Calculated properties

[r2SCAN+rVV10] monoclinic C4H10CaN2O10 in C2/c: conduction-band effective mass = 7.20 m_0
[r2SCAN+rVV10] rhombohedral Ra2PCl in R-3m: minimum Ra–P interatomic distance = 3.27 Å, minimum Ra–Cl interatomic distance = 3.47 Å
[r2SCAN+rVV10] tetragonal AgKPo in P4/nmm: in-plane (ab) electron effective mass = 0.089 m_0, electron effective mass along the c axis = 0.12 m_0
[DFT (r2SCAN)] cubic PtRuNb6 in Pm-3: real part ε_1 of the complex permittivity for 633 nm light = -9.1, Im(ε) at 633 nm = 39
[hybrid DFT (HSE06)] tetragonal Sn2PdFeTa2 in I-42d: calculated E_gap = 1.00 eV
[DFT (r2SCAN)] orthorhombic GaPtCa in Pnma: minimum Pt–Ga interatomic distance = 2.59 Å, minimum Ca–Pt interatomic distance = 2.98 Å
[DFT (r2SCAN)] PdAu in Pmma (remark: metallic, and in good metals electrons carry most of the heat): Pugh ratio (K/G) = 4.26, longitudinal sound velocity = 3.75 km s⁻¹, S-wave velocity V_S = 1.59 km s⁻¹, average elastic wave velocity v_m = 1.79 km s⁻¹, Debye temperature θ_D = 211 K, minimum lattice thermal conductivity κ_min = 0.60 W/(m K)
[DFT (r2SCAN)] VGeAs in P4/nmm: imaginary part of the interband dielectric function at 0.5 eV = 24, imaginary part of the interband dielectric function at 0.75 eV = 18, imaginary part of the interband dielectric function at 1 eV = 15, imaginary part of the interband dielectric function at 1.25 eV = 16, imaginary part of the interband dielectric function at 1.5 eV = 17, imaginary part of the interband dielectric function at 2 eV = 24
[DFT (r2SCAN)] double perovskite Ba2LiIO6: conduction-band effective mass = 0.64 m_0
[DFT (r2SCAN)] BaCe(PO4)2 in C2: E above hull = 23 meV atom⁻¹, cohesive energy = 6.01 eV/atom, density = 4.55 g/cm^3
[DFT (r2SCAN)] tetragonal Zn2Y5Te in I4/mcm: 5p orbital population per Te atom (occupied states) = 4.5, band center ε_5p − E_F of occupied Te states = -4.53 eV
[DFT (r2SCAN)] tetragonal Ga2Pt2Ca in P4/nmm: real part ε_1 of the complex permittivity for 633 nm light = -13, Im(ε) at 633 nm = 17
[DFT (r2SCAN)] orthorhombic GaZn3Sc3 in Imm2: plasma frequency ω_p = 3.52 eV, root-mean-square Fermi velocity = 3.88 ×10⁵ m/s, λ × ρ_0 = 16.4 ×10⁻¹⁶ Ω m², minimum plasma frequency = 1.38 eV, Drude plasma energy (maximum over directions) = 5.14 eV, resistivity–mean free path product along the best axis = 8.55 ×10⁻¹⁶ Ω m²
[r2SCAN+rVV10] BeIn2Se4 in I-42m: electron density-of-states effective mass = 0.17 m_0, N_c at 300 K = 1.8e+18 cm^-3, energy distance from the lowest conduction band to the next = 1.85 eV, hole mass = 0.84 m_0, valence band DOS mass = 1.4 m_0, N_V (300 K) = 4.1e+19 cm^-3
[r2SCAN+U] monoclinic NpInBr4 in C2/c: minimum Np–Br interatomic distance = 2.85 Å, minimum In–Br interatomic distance = 3.21 Å
[hybrid DFT (HSE06)] monoclinic K5RbH6 in C2/m: calculated E_gap = 4.36 eV